1. CoSi2(111) without adsorbates, its outer trilayer consisting of one Co plane between two Si planes, Cl atom (bonded to Mo) of intact adsorbed MoO2Cl2, areal coverage of 0.91 per square nanometer: RPBE ΔSCF on r2SCAN+rVV10 geometries (remark: not checked against measurements; partly dissociated, with a bond stretched by over 18%) core-level Cl 2p3/2 binding-energy shift (relative to Cl bonded to Mo in gaseous MoO2Cl2, after adding the adsorbate-free surface's work function) -4.05 eV
2. lone Zn ad-atom on W(110), without surface reaction: r2SCAN+rVV10 (remark: this method missed its lab check) binding energy against the free atom (positive if bound) 1.96 eV
3. gadolinium–scandium co-doped tetragonal Hf0.5Zr0.5O2 (P42/nmc), on 6.25% and 6.25% of cation sites respectively, with 3.12% of O sites vacant as compensation, fully relaxed, single Hf14Zr14Gd2Sc2O62 SQS: PBEsol (remark: the same calculation in r2SCAN+rVV10 missed its lab check; the polar phase is strongly distorted) energy relative to the polar Pca21 phase -6.0 meV per formula unit
4. SiI3CH3 adsorbed on Si-terminated HfSi(210) (axes b < c < a): detailed balance with unit sticking on RPBE//rev-vdW-DF2 (remark: the same calculation in rev-vdW-DF2 missed its lab check on binding energies; an adsorbate has partly split; some starts fell apart, so it may be short-lived) log10 of the desorption rate constant in s⁻¹ (200 °C) 9.6, log10 of the desorption rate constant in s⁻¹ (300 °C) 10.9, log10 of the desorption rate constant in s⁻¹ (400 °C) 11.7
5. 4H-CSi, vacancy-As pair (VC–AsSi), 4H polytype, charge 0, spin 1/2, on the hexagonal site of Si and the quasi-cubic site of C, about Cs symmetry, nucleus: Si with 4 C at 1.88 to 1.89 Å, 3.05 Å from the atom with the most spin: HSE06 net spin on the atom (in its Voronoi cell) 0.017 electrons, net s spin on the atom (in its PAW sphere) 0.003 electrons, net p spin on the atom (in its PAW sphere) 0.007 electrons, net d spin on the atom (in its PAW sphere) 0.002 electrons
6. gaseous WF3Cl2, name: dichlorotrifluorotungsten: ωB97M-V without VV10//ωB97X-D3(BJ) dipole moment 0.27 D
7. gaseous SiH2(OH), name: dihydrido(hydroxo)silicon: ωB97M-V//ωB97X-D3(BJ) change in the cation's energy on relaxing from the neutral's geometry -1.06 eV, change in the anion's energy on relaxing from the neutral's geometry -0.63 eV
8. clean (111) surface of copper, reaction HfCp(NMe2)3 → C11H22HfN3* + H* (by C-H scission; HfCp(NMe2)3 = (cyclopentadienyl)tris(dimethylamido)hafnium) at a full inhibitor layer of methanesulfonic acid (bound by MeSO3H → CH3SO3* + ½ H2; 5.4 per nm²), cell footprint 1.48 nm², gas pressure set to 10 Pa: transition-state theory on optB88-vdW//r2SCAN+rVV10 (remark: not checked against measurements; a spectator ligand has slipped on or left its metal; an unconfirmed saddle; the inhibitors move aside, over an unknown barrier; the reference layer relaxed to a lower form; with estimated vibrations) Arrhenius activation energy of the reaction from the adsorbed state (250 °C) 1.69 eV, log10 of the rate constant of the reaction from the adsorbed state in s⁻¹ (250 °C) -3.6, log10 of the reverse rate constant in s⁻¹ (250 °C) 1.8, log10 of the reaction probability per collision (250 °C) -14.8
9. a-Si2N2O, one He atom: r2SCAN+rVV10 (remark: not checked against measurements; a learned potential made the glass) barrier to permeation (highest point of the easiest path through the glass, relative to the free gas, median over 5 cells) 0.93 eV, barrier to permeation with zero-point energy (highest point of the easiest path through the glass, relative to the free gas, median over 5 cells) 1.00 eV, barrier to diffusion (highest point of the easiest path through the glass, relative to the lowest site, median over 5 cells) 0.87 eV, barrier to diffusion with zero-point energy (highest point of the easiest path through the glass, relative to the lowest site, median over 5 cells) 0.91 eV
10. amorphous Si3N4 with 4.3×10¹⁴ cm⁻² NH2 and 4.3×10¹⁴ cm⁻² NH, reaction N-H* + Ru(dmbd)(CO)3 → N-Ru(CO)3(dmbd·H)* (Ru(dmbd)(CO)3 = tricarbonyl(2,3-dimethylbutadiene)ruthenium), slab cell with a surface area of 1.16 nm²: r2SCAN+rVV10 (remark: its edge-sharing tetrahedra may be unusually reactive; one patch of a glass that a learned potential made; the slab has a lower form) length of the new H-C bond in the product 1.11 Å, length of the new Ru-N bond in the product 2.04 Å
11. a-InGaO (In:Ga = 2:1), In atom (neighbours O at 2.08, 2.12, 2.17, 2.21 and 2.42 Å; nearest metal In at 3.18 Å; 2.01 Å from the defect) at an O vacancy (charge +1; the missing O was bonded to 2 In and 1 Ga; nearest metals Ga at 1.9 Å, In at 2.0 Å, In at 2.7 Å, In at 3.3 Å and In at 3.5 Å): LAK on r2SCAN geometries (remark: a learned potential made the glass; it may ionize in a larger cell; this form is never the stable one in HSE06) net s spin on the atom (in its PAW sphere) 0.032 electrons, net p spin on the atom (in its PAW sphere) 0.034 electrons, net d spin on the atom (in its PAW sphere) 0.009 electrons
12. Al3Sc(111)/N-terminated TiN(111) coincidence interface with an interstitial C atom, interfacial solute density of one atom per 0.87 nm², 1:4 surface cells in coincidence at 0°, TiN side strained by -3.4% and -3.4%: PBEsol (remark: the same calculation in r2SCAN missed its lab check; an idealized interface, with no sites tried inside the TiN; the conductor would break within itself first) Rice-Wang change in the work of separation per solute atom (negative if embrittling) (solute on the TiN fracture surface) -1.91 eV
13. gaseous CF2I, name: difluoroiodomethyl radical: ωB97X-D3(BJ) Hirshfeld charge on the C atom 0.08 e, Hirshfeld charge on each F atom -0.06 e, Hirshfeld charge on the I atom 0.04 e, Hirshfeld spin population on the C atom 0.61, Hirshfeld spin population on each F atom 0.10, Hirshfeld spin population on the I atom 0.19
14. CH3NH* dissociation to CH3N* + H* at the (10-15) surface of ruthenium: RPBE//rev-vdW-DF2 (remark: not checked against measurements) reaction energy (each species adsorbed separately) -0.11 eV
15. Zn at the Σ5 (210)[001] symmetric tilt grain boundary in fcc Ir, substituting for Ir, 3.03 solute atoms per nm²: PBEsol with spin–orbit coupling + Landauer transport (remark: the same calculation in r2SCAN missed its lab check on pure metals' clean boundaries; may not be converged) specific resistance added to the clean boundary's 0.28 fΩ m², specific resistance 0.776 fΩ m², mean electron reflection probability 60.3 %, Landauer conductance per area 0.7770 ×10¹⁵ S/m²
16. CuAl2 in I4/mcm, O-O pair (interstitial O), θ phase structure, 96-site supercell, 4.83 Å apart, sharing no host neighbours, each O beside 4 Al: r2SCAN (remark: not checked against measurements) binding energy (positive if they attract) -0.044 eV
17. Si(111):H with a single H on every topmost Si atom, reacted CF2 (turned into CHF2 (with H from the slab, on Si)), areal coverage of 0.87 per square nanometer: r2SCAN on r2SCAN+rVV10 geometries (remark: other products may be lower) shift of the vacuum level by the adsorbate (relative to the adsorbate-free surface) 0.20 eV
18. monoclinic HfO2 in P21/c, No. 14, Ru substitutional on Hf (RuHf), M_tot = 0 μ_B at q = -2, M_tot = 1 μ_B at q = -3: DD-r2SCAN (remark: a lower electronic state was found; one charge is never the lowest (negative U); such values missed their lab check) vertical photoionization energy (electron release from charge -3) 3.61 eV
19. HfO4Si in I41/amd, No. 141, F substitutional on O (FO), charge 0, spin 1/2, about Cs symmetry, nucleus: O with 1 Si at 1.61 Å and 2 Hf at 2.17 Å, 1.61 Å from the atom with the most spin: DD-PBE0 on HSE06 geometries (remark: this charge is never the stable one; the sign means little, as η is near 1) quadrupole coupling eQVzz/h of ¹⁷O 2.71 MHz
20. Ag (single atom) / free-standing pristine 1L 1T-ZrS2: r2SCAN+rVV10 (remark: this method missed its lab check) binding energy (at its deepest site, against the free atom, positive if bound) 1.73 eV, energy relative to bulk Ag (at its deepest site) 1.44 eV
21. organosilicate glass (SiCOH) with 25% of its bridges as Si-CH2-Si (Si32C16O48H32 model), reaction Si-O + NH3 → Si-NH2 + H-O of one molecule with one Si-O bond, search over bonds of this kind, lowest result: PBE0-D3(BJ) on r2SCAN+rVV10 geometries (remark: the same calculation in r2SCAN+rVV10 missed its lab check on reaction energies; the glass is a bond-switching model) reaction energy (from the free gas and the empty glass, negative if favourable) 0.16 eV
22. α-quartz SiO2 in P3221, Al on Si's site next to interstitial Cu, charge 0, C1 symmetry, local vibrational mode: the only one, mostly of atoms other than the defect's Al, in a phonon gap: RPBE at r2SCAN's lattice (remark: its lab check passed, but had no case like this) harmonic wavenumber 957 cm-1
23. unpassivated clean AlN(10-10) surface, reaction Be (adatom) + Al (top layer) → Be (top layer) + Al (adatom) (an adatom's exchange into the top layer), lateral cell area of 1.23 nm²: transition-state theory on rev-vdW-DF2//r2SCAN+rVV10 (remark: not checked against measurements) log10 of the rate constant of crossing the barrier in s⁻¹ (1100 °C) 9.3, log10 of the rate constant of crossing the barrier in s⁻¹ (1350 °C) 9.9, log10 of the rate constant of crossing the barrier in s⁻¹ (1600 °C) 10.4
24. one N atom replacing one O atom in amorphous Ga-Zn oxide (Ga:Zn atomic ratio 5:1), at an O site with original Ga–O bond lengths of 1.83, 1.86 and 1.93 Å, EF at the CBM, referenced to ½N2 and ½O2: DD-PBE0 (remark: a learned potential made the glass; not checked against measurements, and a related check on crystals missed; one site in one model) formation energy (charge +1) 6.63 eV